DFT results

| Compound | Case | Functional | Remark | Result |
|---|---|---|---|---|
| interfacial N dangling bond backed by three Ga, with F added, in SiO2 on the polar faces of Al0.25Ga0.75N | 1.1 Å deep in Al0.25Ga0.75N, interface 2, N-face (000-1) Al0.25Ga0.75N/SiO2 | DFT-HSE06 | one site in one model; the defect moves or rebonds away from this site; the site was built around H, so may be tight; a lower structure may be missing; a nearby site is lower; a lower state of another sort isn't counted; not checked against measurements | Eb,F (positive if bound) w.r.t. interstitial F 4.8 Å into Al0.25Ga0.75N at EF = EV(Al0.25Ga0.75N) 0.84 eV |
| Ru atom inserted into amorphous MgAl2O4 | cell average, taking the minimum-energy configuration from each cell | PBEsol on r²SCAN geometries | not checked against measurements; a learned potential made the glass | transition level ε(4+/3+) measured from the VBM 0.32 eV; transition level ε(3+/2+) measured from the VBM 0.89 eV; transition level ε(2+/0) measured from the VBM 1.82 eV; transition level ε(0/-) measured from the VBM 3.33 eV |
| corundum (aluminium oxide) | Be-for-Al substitution (Be_Al), charge 0, spin 1/2, about C1 symmetry, nucleus: Al with 6 O at 1.82 to 1.97 Å, 1.87 Å from the atom with the most spin | DFT-HSE06 | the isotropic part lacks core polarization | aluminum-27 A-tensor principal value closest to zero -22.8 MHz; intermediate-magnitude principal value of the ²⁷Al hyperfine tensor -25.9 MHz; largest-magnitude principal component of A(²⁷Al) -26.7 MHz |
| near-interfacial V_Si center in a Si3N4-on-Si(111) stack | depth 0.7 Å in Si (interface 1), 1 N + 3 Si coordination | DFT-HSE06 | one site in one model; one charge is only metastable; a nearby site is lower; a lower state of another sort isn't counted; this method missed its lab check | charge transition level above the Si VBM for -2 → -1, at the fixed geometry of the initial charge state 0.99 eV; Franck-Condon relaxation energy in charge state -1 after the vertical transition from -2 0.32 eV; configuration-coordinate difference ΔQ between the -1 and -2 charge states 4.5 amu^½ Å |